First-principles data

RPBE//r2SCAN+rVV10 predicts that the etch step (*Si)2(*SiH)SnH + HCl(g) → (*Si)2SnHCl + *SiH2 (HCl breaking the Sn-Si dimer bond; Sn in place of the reacting Si atom) on hydrogen-passivated Si(100)-2×1 surface with one hydrogen atom on each dimer atom (1.18 nm² supercell) (remark: not checked against measurements) has a pre-reaction adsorption energy (negative = favorable) of 0.07 eV and a reaction energy from separated reactants to product of -0.19 eV.
r2SCAN-D4//ωB97X-D3(BJ) predicts that the gas-phase dissociative electron attachment e⁻ + ZnCl(OAc) → Zn(OAc) + Cl⁻ (remark: not checked against measurements) has a thermochemical threshold at 0 K of 0.83 eV.
B2GP-PLYP-D3(BJ)//ωB97X-D3(BJ) gives the gas-phase dipolar dissociation e⁻ + Ru(CO)₄(PH₃) → Ru(CO)₃(PH₃)⁻ + CO⁺ + e⁻ (remark: not checked against measurements) a thermochemical threshold at 0 K of 13.95 eV.
a collision-limit estimate on CCSD(T)//PBE0-D3(BJ) predicts that the gas-phase reaction TeMe(NEtMe) → TeMe + NEtMe (remark: not checked against measurements; spin-orbit coupling is treated only roughly) has a log₁₀ of the upper-bound high-pressure-limit rate coefficient in s⁻¹ at 200 °C of -0.4, a log₁₀ of the upper-bound high-pressure-limit rate coefficient in s⁻¹ at 300 °C of 2.9 and a log₁₀ of the upper-bound high-pressure-limit rate coefficient in s⁻¹ at 400 °C of 5.3.
r2SCAN + defect scattering theory predicts that a substitutional Te dopant (Te_Nb) in cubic Nb (niobium metal) in Im-3m has a dρ_0/dc (c → 0) of 5.84 μΩ cm per at.%.
DFT (LDA) gives tetragonal P42/nmc ZrO₂ with Ce substituting 6.25% of the cations (unstressed, disorder represented by a single Zr₃₀Ce₂O₆₄ quasirandom cell) (remark: the same calculation in r2SCAN+rVV10 missed its lab check) a tr(ε^S)/3 (static, relative) of 38.8, a smallest principal component of the clamped static dielectric tensor of 22.0, a middle eigenvalue of the static dielectric tensor at fixed strain of 45.6 and a maximum principal value of the clamped static dielectric tensor (constant strain) of 48.8.
rev-vdW-DF2 gives the reaction Al(CH3CH(CH3)O)I2* → AlI2* + CH3CH(CH3)O* on Al-terminated Al3Ti(110) (remark: this method puts whole depositions too far uphill) a ΔrE for separately adsorbed species of 0.41 eV.
optB88-vdW//r2SCAN+rVV10 gives the reaction Mo(CO)6 → Mo(CO)5* + CO at a full inhibitor layer of butyltrihydroxysilane (bound by Si(nBu)(OH)3 + H* → SiC4H11O2* + H2O; 2.8 per nm²), less one molecule per cell, on non-crystalline SiO₂ with 4.1 surface OH groups per square nanometer (1.45 nm² surface unit cell) (remark: not checked against measurements; one patch of a glass that a learned potential made; the slab has a lower form) a reaction energy from the separated reactants to the adsorbed products of 0.10 eV.
CCSD(T)//PBE0-D3(BJ) predicts that the gas-phase reaction AlH2(OEt) → AlH2(OH) + C2H4 (remark: not checked against measurements) has a one-step enthalpy of the transition state relative to the reactants at 298 K of 270.8 kJ mol⁻¹.
DFT-r2SCAN gives As replacing O (As_O) in monoclinic gallia (O site surrounded by 3 Ga atoms averaging 1.91 Å away, m_tot(q = +2) = 1 μB, m_tot(q = +1) = 0 μB, q = +1 not in its ground-state configuration) (remark: one charge is never the lowest (negative U); such barriers missed their lab check, and real ones can be far lower) a classical barrier for electron capture at charge state +2 (configuration-coordinate diagram) of 0.09 eV and an activation barrier for capture of an electron at charge +2, Marcus model of 0.09 eV.
HISS + transition-state theory with a kT/h prefactor gives an O vacancy near the interface of La-doped HfO2/SiO2 on Si(001) (1.8 Å into the amorphous HfO2 from interface 2, the first interface of SiO2 with HfO2, total charge +1, reaction: H in the O vacancy → the vacancy + H on a nearby anion) (remark: one path at one site in one model; not checked against measurements) a common logarithm of the forward rate coefficient in s⁻¹, with zero-point correction, at 125 °C of -29.3 and a common logarithm of the forward rate coefficient in s⁻¹, with zero-point correction, at 400 °C of -11.9.
r2SCAN+rVV10 predicts that a polar o-phase (Pca21) Hf₀.₅Zr₀.₅O₂ (011) film with 12 layers of metal ions and vacuum on both sides (polarization along c, alternating Hf and Zr planes, 1 F⁻ adsorbed on the positive surface and as many O replaced by F on the negative surface per 37 Å² cell) (remark: not checked against measurements) has a deviation of the cation interplanar spacing d_1,2 from its bulk value (planes indexed from the surface with positive polarization charge) of -21.5 %, a deviation of the cation interplanar spacing d_2,3 from its bulk value (planes indexed from the surface with positive polarization charge) of 10.1 %, a deviation of the cation interplanar spacing d_3,4 from its bulk value (planes indexed from the surface with positive polarization charge) of -2.7 %, a deviation of the cation interplanar spacing d_4,5 from its bulk value (planes indexed from the surface with positive polarization charge) of 1.7 %, a deviation of the cation interplanar spacing d_5,6 from its bulk value (planes indexed from the surface with positive polarization charge) of -0.8 % and a deviation of the cation interplanar spacing d_6,7 from its bulk value (planes indexed from the surface with positive polarization charge) of 0.5 %.
scalar-relativistic LDA gives the isolated neutral O–Os diatomic system (b = 0 trajectory on the lowest electronic state found, as a function of relative translational energy) (remark: not checked against measurements; lacks spin-orbit coupling, which matters here) a minimum interatomic separation R_min in a collision at 1 eV of 1.253 Å, a minimum interatomic separation R_min in a collision at 3 eV of 1.227 Å, a minimum interatomic separation R_min in a collision at 10 eV of 1.157 Å, a minimum interatomic separation R_min in a collision at 30 eV of 1.039 Å and a minimum interatomic separation R_min in a collision at 100 eV of 0.858 Å.
r2SCAN + Boltzmann transport with a constant relaxation time predicts that monoclinic Pd₃Bi₂S₂ in C2/m (r²SCAN geometry, cell setting with c < b < a) (remark: this method missed its lab check on Hall coefficients for a constant mean free path; so anisotropic that a polycrystal's value can lie far from the mean) has a 295 K ordinary Hall coeff. (low field, avg. over directions, − for electrons, + for holes) of 4.23 ×10⁻¹⁰ m³/C.
DFT-r2SCAN gives the P-vacancy pair (P_Ge–v_Si) in zinc-blende SiGe (an ordered alloy, charge +1, atom: Si with 1 P at 2.29 Å and 3 Ge at 2.39 to 2.42 Å, 2.3 Å from the defect) a Si Bader charge q (ground state) of 0.71 e and a change in Si Bader charge relative to the perfect crystal of 0.36 e.
HSE06 ΔSCF on r2SCAN+rVV10 geometries gives an O atom (bonded to H and C; donating an H bond to O) of intact adsorbed HCOOH on non-crystalline HfO₂ carrying 6.7 OH per nm² of surface (surface concentration Γ = 0.84 nm⁻²) (remark: its lab check passed, but had no case like this; one small patch, and a learned potential made the glass; at best metastable, as a reacted form is lower) a BE(O 1s) relative to E_vac of the surface prior to adsorption (single-line experimental calibration) of 538.33 eV and a XPS chemical shift of O 1s from the substrate component of 3.98 eV.